First-principles data

At the revPBE level, Na6SbBi in P-6m2 (-1% uniaxial strain along [0001]) (remark: doubtful: the gap is so narrow that the bands may be crossed or inverted) shows a computed E_gap of 0.07 eV.

At the HSE06@PBE level, HZO in No. 7 shows a computed E_gap of 5.73 eV.

According to DFT-LDA, a two-dimensional crystal of HfZrSn₂Se₈ (uniaxially strained by +2.4% along a shortest lattice vector) has a computed E_gap of 0.00 eV.

According to PW91, Hg₂Mg₃S₄Se in No. 160 has a computed E_gap of 0.52 eV.